initially bare rutile-phase TiO2(110) with O replaced by Br (2 Br per O) at an areal density of 2.6 O nm⁻², simulation cell with a 1.15 nm² cross-section parallel to the surface by RPBE//r2SCAN+rVV10 (remark: a rebuilt layer, which a real surface needn't reach; sensitive to the slab's thickness) -> change in vacuum level on surface modification, aligned to the potential in the slab interior 0.78 eV
(-111) surface of monoclinic HfO2, bare at first, then loaded with 1.5 HCl per nm², simulation cell with a 1.31 nm² cross-section parallel to the surface by rev-vdW-DF2//r2SCAN+rVV10 -> change in vacuum level on surface modification, aligned to the potential in the slab interior 0.06 eV